DFT results

| formula | space group | case | method | result | measured |
|---|---|---|---|---|---|
| delafossite CuYO2 | R-3m | indium substituting for copper, substituted fraction x = 1/13 | HSE06 | calculated widest gap in the density of states around E_F 2.081 eV; calculated E_gap (HOMO-LUMO) 2.081 eV | undoped CuYO2 (phase not stated): optical gap = 3.5 eV |
| ordered PbS0.5Se0.25Te0.25 | P-1 | neutral missing selenium atom, supercell of 32 atoms | HSE06 | calculated widest gap in the density of states around E_F 0.712 eV; calculated E_gap (HOMO-LUMO) 0.712 eV | - |
| VAgSrO4 | P21/m | - | HSE06 | calculated widest gap in the density of states around E_F 3.938 eV; calculated E_gap (HOMO-LUMO) 3.938 eV | - |
| In4Ga2AlAs7 | R3m | neutral Al-on-Ga antisite (site 1 of 2), 56-atom cell | HSE06 | calculated widest gap in the density of states around E_F 0.579 eV; calculated E_gap (HOMO-LUMO) 0.579 eV | - |
| ordered Mg0.4Hg0.2Zn0.4Te | Imm2 | - | GW (G0W0 from r²SCAN) | calculated widest gap in the density of states around E_F 1.877 eV; calculated E_gap (HOMO-LUMO) 1.877 eV | - |
| Al2AuAgO4 | P-6m2 | neutral silver-on-aluminum antisite, supercell of 32 atoms | r²SCAN0 | calculated widest gap in the density of states around E_F 1.406 eV; calculated E_gap (HOMO-LUMO) 0.000 eV; net spin magnetic moment per cell 0.000 μ_B; highest spin magnetic moment among all atomic sites 0.000 μ_B | - |
| TaBiSn2O6 | R3 | aluminum substituting for tin (site 2 of 2), substituted fraction x = 1/8 | rVV10 | calculated widest gap in the density of states around E_F 2.162 eV; calculated E_gap (HOMO-LUMO) 0.000 eV | - |
| Ti6Rb2O13 | C2/m | neutral oxygen interstitial, supercell of 42 atoms | PBEsol | calculated widest gap in the density of states around E_F 2.748 eV; calculated E_gap (HOMO-LUMO) 2.748 eV | - |
| CsHgFCl2 | P21/m | - | vdW-DF-cx | calculated widest gap in the density of states around E_F 2.734 eV; calculated E_gap (HOMO-LUMO) 2.734 eV | - |
| Mg6SSe5 | C2/m | - | DSH | calculated widest gap in the density of states around E_F 3.235 eV; calculated E_gap (HOMO-LUMO) 3.235 eV | - |
| Ga4BaO7 | C2/c | neutral missing gallium atom (site 2 of 2), supercell of 24 atoms | HSE06 | calculated widest gap in the density of states around E_F 1.981 eV; calculated E_gap (HOMO-LUMO) 1.981 eV; net spin magnetic moment per cell 3 μ_B; highest spin magnetic moment among all atomic sites 0.847 μ_B | - |
| In6NPAs4 | C2 | neutral phosphorus-on-arsenic antisite (site 2 of 4), supercell of 36 atoms | HISS | calculated widest gap in the density of states around E_F 0.518 eV; calculated E_gap (HOMO-LUMO) 0.518 eV | - |
| ordered BeS0.5Te0.5 | I-42d | nitrogen substituting for sulfur, substituted fraction x = 1/8 | HSE06 | calculated widest gap in the density of states around E_F 2.705 eV; calculated E_gap (HOMO-LUMO) 0.000 eV | - |
| PdCs2SeTe | Imm2 | neutral cesium interstitial, supercell of 35 atoms | optB88-vdW | calculated widest gap in the density of states around E_F 0.839 eV; calculated E_gap (HOMO-LUMO) 0.000 eV | - |
| Ga8N7P | Cm | - | HSE06 | calculated widest gap in the density of states around E_F 1.843 eV; calculated E_gap (HOMO-LUMO) 1.843 eV | - |
| Tl2Se2O5 | P1 | - | LDA | calculated widest gap in the density of states around E_F 3.419 eV; calculated E_gap (HOMO-LUMO) 3.419 eV | - |